DFT results

germanium, Li_Ge, charge -1, 2 unpaired electrons by GGA-PBEsol (remark: rough, as its electronic state depends on the k-points; the host's gap nearly or wholly closes in this functional; rough, as an atom is too loosely held to be harmonic) => Li–Ge bond-stretching force constant (3 nearest Ge neighbours) 3.7 eV/Å², bond-stretching force constant k between Li and its 4th closest Ge atom 3.8 eV/Å²